Simulation summary

Within rVV10, Hf3SSeTe4 in P3m1, no. 156 is found to have a density of states within about 0.4 eV of the Fermi level of 0.236 states/eV per atom.